Simulation summary

| formula | symmetry | theory | reflectance at a wavelength of 450 nm [%] | reflectance at a wavelength of 550 nm [%] | reflectance at a wavelength of 633 nm [%] | reflectance at a wavelength of 650 nm [%] |
|---|---|---|---|---|---|---|
| Pd3Au2In2 | C2/m | DFT-r2SCAN | 48 | 53 | 61 | 63 |